Calculated properties

[rev-vdW-DF2] (CH3)2NNH2 bound to the (001) face of β-Mo2N terminated by both molybdenum and nitrogen: ΔZPE_ads = 0.07 eV, q_Bader(ads) = 0.04 e, change in work function due to adsorption of one adsorbate per 1.08 nm² = -1.18 eV, maximum harmonic vibrational wavenumber of the adsorbate = 3353 1/cm
[rev-vdW-DF2] CF2CCHCCF on Al-terminated θ-CuAl2(001): ΔZPE_ads = -0.01 eV, q_Bader(ads) = -3.21 e, change in work function due to adsorption of one adsorbate per 1.46 nm² = 0.66 eV, maximum harmonic vibrational wavenumber of the adsorbate = 3002 1/cm
[rev-vdW-DF2] adsorbed SiHCl3 on silicon-terminated MoSi2(10-11) (hexagonal polymorph): ΔZPE_ads = 0.02 eV, q_Bader(ads) = -0.04 e, change in work function due to adsorption of one adsorbate per 1.07 nm² = -0.37 eV, maximum harmonic vibrational wavenumber of the adsorbate = 2233 1/cm
[rev-vdW-DF2] cod adsorbed on Al/Ir-terminated IrAl(110), cod: 1,5-cyclooctadiene: ΔZPE_ads = 0.03 eV, q_Bader(ads) = -0.40 e, change in work function due to adsorption of one adsorbate per 1.02 nm² = -1.22 eV, maximum harmonic vibrational wavenumber of the adsorbate = 2966 1/cm
[rev-vdW-DF2] AlH2I on Al-terminated Al3Ti(110): ΔZPE_ads = 0.05 eV, q_Bader(ads) = -1.22 e, change in work function due to adsorption of one adsorbate per 1.4 nm² = 0.24 eV, maximum harmonic vibrational wavenumber of the adsorbate = 1269 1/cm
[rev-vdW-DF2] CH2NCCH* on Al/Co-terminated CoAl(110): ΔZPE_ads = 0.03 eV, q_Bader(ads) = -1.60 e, change in work function due to adsorption of one adsorbate per 0.91 nm² = -0.24 eV, maximum harmonic vibrational wavenumber of the adsorbate = 2980 1/cm
[rev-vdW-DF2] SiH3I* on Co/Si-terminated CoSi(100) (remark: some starts fell apart, so it may be short-lived): ΔZPE_ads = 0.01 eV, q_Bader(ads) = -0.08 e, change in work function due to adsorption of one adsorbate per 1.17 nm² = 0.08 eV, maximum harmonic vibrational wavenumber of the adsorbate = 2115 1/cm
[rev-vdW-DF2] adsorbed CO2 on the Al-terminated γ-TiAl(110) surface: ΔZPE_ads = -0.02 eV, q_Bader(ads) = -2.17 e, change in work function due to adsorption of one adsorbate per 1.37 nm² = 0.17 eV, maximum harmonic vibrational wavenumber of the adsorbate = 1114 1/cm
[rev-vdW-DF2] Ti(CH3CH(CH3)O)4 adsorbed on Si-terminated C54-TiSi2(111): ΔZPE_ads = 0.03 eV, q_Bader(ads) = -0.83 e, change in work function due to adsorption of one adsorbate per 1.82 nm² = -0.83 eV, maximum harmonic vibrational wavenumber of the adsorbate = 3057 1/cm
[rev-vdW-DF2] Al(C2H5)Cl2* on Al/Rh-terminated RhAl(110): ΔZPE_ads = 0 eV, q_Bader(ads) = -0.06 e, change in work function due to adsorption of one adsorbate per 1.01 nm² = -0.08 eV, maximum harmonic vibrational wavenumber of the adsorbate = 2977 1/cm
[rev-vdW-DF2] SiF4/Mo(110) adsorption system: ΔZPE_ads = 0.01 eV, q_Bader(ads) = -0.10 e, change in work function due to adsorption of one adsorbate per 1.12 nm² = -0.09 eV, maximum harmonic vibrational wavenumber of the adsorbate = 978 1/cm
[rev-vdW-DF2] SiI3N(C(CH3)(NCH(CH3)2))(CH(CH3)2) adsorbed on Ni-terminated δ-Ni2Si(100) (axes b < a < c) (remark: a lower, chelated state may have been missed): ΔZPE_ads = -0.03 eV, q_Bader(ads) = 0.02 e, change in work function due to adsorption of one adsorbate per 1.57 nm² = -1.01 eV, maximum harmonic vibrational wavenumber of the adsorbate = 3070 1/cm
[rev-vdW-DF2] chd adsorbed on Si-terminated Mo5Si3(110), chd: 1,3-cyclohexadiene: ΔZPE_ads = 0.04 eV, q_Bader(ads) = -1.27 e, change in work function due to adsorption of one adsorbate per 1.01 nm² = -0.83 eV, maximum harmonic vibrational wavenumber of the adsorbate = 3037 1/cm
[rev-vdW-DF2] RhF3 on MnP-type RhSi(011), Si-terminated, in the b < a < c axis setting: ΔZPE_ads = 0.04 eV, q_Bader(ads) = -1.55 e, change in work function due to adsorption of one adsorbate per 1.58 nm² = 0.83 eV, maximum harmonic vibrational wavenumber of the adsorbate = 592 1/cm
[rev-vdW-DF2] N2H4* on N/Ti-terminated TiN(100): ΔZPE_ads = 0.08 eV, q_Bader(ads) = 0.00 e, change in work function due to adsorption of one adsorbate per 1.07 nm² = -0.83 eV, maximum harmonic vibrational wavenumber of the adsorbate = 3384 1/cm
[rev-vdW-DF2] SiHI3* on mixed Ru/Si-terminated RuSi(110) (CsCl structure): ΔZPE_ads = 0 eV, q_Bader(ads) = 0.11 e, change in work function due to adsorption of one adsorbate per 0.97 nm² = -1.02 eV, maximum harmonic vibrational wavenumber of the adsorbate = 2139 1/cm
[rev-vdW-DF2] CH3I/Cu(111) adsorption system: ΔZPE_ads = 0.01 eV, q_Bader(ads) = 0.11 e, change in work function due to adsorption of one adsorbate per 0.9 nm² = -0.96 eV, maximum harmonic vibrational wavenumber of the adsorbate = 3105 1/cm
[rev-vdW-DF2] Hdmap adsorbed on Al/Ni-terminated NiAl(110), Hdmap: 1-dimethylamino-2-propanol: ΔZPE_ads = 0.02 eV, q_Bader(ads) = -0.13 e, change in work function due to adsorption of one adsorbate per 0.94 nm² = -1.56 eV, maximum harmonic vibrational wavenumber of the adsorbate = 3021 1/cm
[rev-vdW-DF2] CH3C(O)CHCCH2(ads) on the mixed Sc–Si termination of ScSi(010) (unit cell edges c < a < b) (remark: the program warned about an electronic state): ΔZPE_ads = 0.03 eV, q_Bader(ads) = -1.38 e, change in work function due to adsorption of one adsorbate per 1.16 nm² = 0.19 eV, maximum harmonic vibrational wavenumber of the adsorbate = 3027 1/cm
[rev-vdW-DF2] cyclo[CH2CH2CH2CH2CH2] on the Si termination of PtSi(011) (axis setting b < a < c): ΔZPE_ads = 0 eV, q_Bader(ads) = -0.05 e, change in work function due to adsorption of one adsorbate per 1.58 nm² = -0.10 eV, maximum harmonic vibrational wavenumber of the adsorbate = 2992 1/cm
[rev-vdW-DF2] CO2 adsorbed on Ni/Si-terminated NiSi(010) (axes b < a < c): ΔZPE_ads = 0 eV, q_Bader(ads) = -1.45 e, change in work function due to adsorption of one adsorbate per 1.16 nm² = 0.59 eV, maximum harmonic vibrational wavenumber of the adsorbate = 1707 1/cm
[rev-vdW-DF2] CH3Br(ads) on Si-terminated WSi2(112), tetragonal phase: ΔZPE_ads = 0.02 eV, q_Bader(ads) = 0.06 e, change in work function due to adsorption of one adsorbate per 1.24 nm² = -0.51 eV, maximum harmonic vibrational wavenumber of the adsorbate = 3103 1/cm
[rev-vdW-DF2] AlHCl2 on Al-terminated Al3Ta(110): ΔZPE_ads = 0.03 eV, q_Bader(ads) = -0.97 e, change in work function due to adsorption of one adsorbate per 1.4 nm² = 0.33 eV, maximum harmonic vibrational wavenumber of the adsorbate = 1271 1/cm
[rev-vdW-DF2] SiI4 on Si-terminated CoSi2(111): ΔZPE_ads = 0.01 eV, q_Bader(ads) = -0.02 e, change in work function due to adsorption of one adsorbate per 1.12 nm² = -0.19 eV, maximum harmonic vibrational wavenumber of the adsorbate = 390 1/cm
[rev-vdW-DF2] Rh(211) with adsorbed BH2OC(CF3)(CHC(CF3)(O)): ΔZPE_ads = -0.23 eV, q_Bader(ads) = -0.76 e, change in work function due to adsorption of one adsorbate per 1.78 nm² = 0.32 eV, maximum harmonic vibrational wavenumber of the adsorbate = 3030 1/cm
[rev-vdW-DF2] Ni(CH2CHCH2)2 adsorbed on Ni(111): ΔZPE_ads = -0.1 eV, q_Bader(ads) = -0.42 e, change in work function due to adsorption of one adsorbate per 0.85 nm² = -1.31 eV, maximum harmonic vibrational wavenumber of the adsorbate = 3075 1/cm
[rev-vdW-DF2] SiH3Cl/W(110) adsorption system (remark: some starts fell apart, so it may be short-lived): ΔZPE_ads = -0.05 eV, q_Bader(ads) = -0.71 e, change in work function due to adsorption of one adsorbate per 1.14 nm² = 0.07 eV, maximum harmonic vibrational wavenumber of the adsorbate = 1625 1/cm
[rev-vdW-DF2] cyclo[CH2CH2CH2CHCH]* on Al/Sc-terminated Al3Sc(111): ΔZPE_ads = 0 eV, q_Bader(ads) = -1.42 e, change in work function due to adsorption of one adsorbate per 1.16 nm² = -0.48 eV, maximum harmonic vibrational wavenumber of the adsorbate = 2993 1/cm
[rev-vdW-DF2] surface-bound TiI4 on (210)-oriented TiSi (silicon termination, axial lengths b < c < a): ΔZPE_ads = 0.01 eV, q_Bader(ads) = -0.71 e, change in work function due to adsorption of one adsorbate per 0.97 nm² = 0.11 eV, maximum harmonic vibrational wavenumber of the adsorbate = 254 1/cm
[rev-vdW-DF2] Ir(111) with adsorbed SiH3OC(CF3)(CHC(CF3)(O)) (remark: some starts fell apart, so it may be short-lived): ΔZPE_ads = 0.02 eV, q_Bader(ads) = -0.04 e, change in work function due to adsorption of one adsorbate per 1.61 nm² = -0.02 eV, maximum harmonic vibrational wavenumber of the adsorbate = 3136 1/cm
[rev-vdW-DF2] BH3/Co(0001) adsorption system: ΔZPE_ads = 0.04 eV, q_Bader(ads) = -0.38 e, change in work function due to adsorption of one adsorbate per 0.85 nm² = -0.16 eV, maximum harmonic vibrational wavenumber of the adsorbate = 2010 1/cm
[rev-vdW-DF2] C2H4 on Si-terminated TaSi2(10-12): ΔZPE_ads = 0.04 eV, q_Bader(ads) = -1.23 e, change in work function due to adsorption of one adsorbate per 1.53 nm² = -0.35 eV, maximum harmonic vibrational wavenumber of the adsorbate = 2998 1/cm